Simulation summary

r2SCAN+rVV10 run on clean (100) surface of TiN, surface Ti atom (bonded to 5 N, and to N of the adsorbate; 0.2 Å above the adsorbate-free surface's top heavy atom) beside intact adsorbed NO, coverage 0.86 per nm² finished: shortest bond length Ti-N = 2.17 Å, longest bond length Ti-N = 2.31 Å, bond length Ti-N (to the adsorbate) = 1.82 Å
r2SCAN run on antipolar orthorhombic (Pbca) HfO2 with Al on 6.25% of the cation sites and compensating vacancies on 1.56% of the O sites, clamped to the polar phase's (001) plane at +1% biaxial strain, in its own lowest orientation, one quasi-random Hf30Al2O63 cell (remark: not checked against measurements) finished: energy relative to the polar Pca21 film = 7.6 meV per formula unit
PBE0-D3(BJ) on r2SCAN+rVV10 geometries run on amorphous SiO2, reaction Si-O + HCl → Si-Cl + H-O of one molecule with one Si-O bond, at one 1.63 Å bond picked for a low transition state, with the attacked Si bonded to 4 O, and the leaving O to 2 Si at an angle of 122° to the bond (remark: a learned potential made the glass; the highest of 2 saddles) finished: theoretical gap of the cell at Γ (at the transition state) = 6.94 eV
rev-vdW-DF2 run on O on an outer site of N in free-standing monolayer WSi2N4 finished: most stable charge with Fermi level in mid gap = 1 e
scalar-relativistic PBE0 run on O–Zn pair (neutral atoms, isolated), lowest electronic state found, head-on collision, by centre-of-mass energy (remark: not checked against measurements) finished: distance of closest approach (at 1 eV) = 1.391 Å, distance of closest approach (at 3 eV) = 1.314 Å, distance of closest approach (at 10 eV) = 1.173 Å, distance of closest approach (at 30 eV) = 0.997 Å, distance of closest approach (at 100 eV) = 0.769 Å, distance of closest approach (at 300 eV) = 0.568 Å
r2SCAN+rVV10 run on H/Si(110) at a coverage of one H on every top-layer Si atom, etch step (*Si)(*SiH)2SiH + HF(g) + H2O(g) → (*Si)(*SiH)SiHF + *SiH2 + H2O(g) (HF breaking the Si-Si chain bond, with H2O as the proton's relay), 1.25 nm² cell finished: change in the cell's outward dipole (at the transition state, from the surface before the step) = 0.09 e Å, Hirshfeld charge of the reacting F atom (at the transition state) = -0.22 e, Hirshfeld charge of the reacting O atom (at the transition state) = -0.15 e, change in the cell's outward dipole (after the step, with any gaseous product gone, from the surface before the step) = -0.08 e Å
r2SCAN run on fcc aluminum, Zn_Al-V_Al complex, in the lowest form on its migration path (remark: a rival form or path lies close; the same calculation in PBEsol missed its lab check) finished: relaxation volume = -5.7 Å³
rev-vdW-DF2 on r2SCAN+rVV10 geometries run on Co adatom on free-standing monovacancy graphene (one C atom missing) (remark: not checked against measurements; leaving the opening costs more) finished: barrier to pass through the sheet from where it lands = 2.66 eV